Computed values

Compound  Case  Functional  Remark  ⁶⁷Zn quadrupole coupling C_Q (eQV_zz/h) [MHz]  EFG tensor asymmetry
amorphous gallium-zinc oxide (2:1 Ga:Zn)  Zn atom (bonded to 4 O; 3.58 Å from the defect) at interstitial H (charge -1; as H on metal; nearest metals Zn at 1.6 Å, Ga at 1.9 Å, Ga at 2.9 Å, Ga at 2.9 Å and Ga at 3.0 Å)  DFT-r2SCAN  such values missed their lab check; a learned potential made the glass; usually not the lowest form at this charge  32.7  0.19